Cs₃I₄La₃Si₂ (Cc), -0.5% isotropic strain within the (001) plane / GGA-PBE / distance from I to its farthest first-shell neighbor 3.807 Å / relative change in the (001) interplanar spacing 0.467 %
O₇RhSr₃Zr (I4mm) / HSE / largest local spin magnetic moment μ_spin 0.518 μ_B
F₆MnNaV (P4₂nm) / PBE+U / average volume per atom 14 Å³ per atom
Cs₂FeGaS₄ (C2), -3% isotropic strain within the (001) plane / SevenNet-l3i5 (machine-learned potential) / total energy per atom referenced to zero strain 4.824 meV per atom / mean in-plane stress (negative in compression) -0.860 GPa